Computed values

With HSE06, we obtain for Mg2ZnCdO4 (space group P-1) a median energy of the optical transitions of 10.55 eV. Calculations on 4H-SnS2 (uniaxial strain ε = +1% along [11-20]) with r²SCAN yield a median energy of the optical transitions of 5.939 eV.